B1 magnesium monoxide, Al replacing Mg (Al_Mg), charge +1, no free-carrier scattering, 1e20 defects/cm³
functional: r2SCAN + T-matrix and Boltzmann transport
remark: this method missed its lab check on dopants that give free carriers; the defect's scattering is probably a little low
average phonon-defect relaxation rate 1/τ at 2 THz, force-constant change only: 0.039 ns⁻¹
average phonon-defect relaxation rate 1/τ at 3 THz, force-constant change only: 0.20 ns⁻¹
average phonon-defect relaxation rate 1/τ at 4 THz, force-constant change only: 0.68 ns⁻¹
average phonon-defect relaxation rate 1/τ at 6 THz, force-constant change only: 8.7 ns⁻¹
average phonon-defect relaxation rate 1/τ at 8 THz, force-constant change only: 54 ns⁻¹
average phonon-defect relaxation rate 1/τ at 12 THz, force-constant change only: 69 ns⁻¹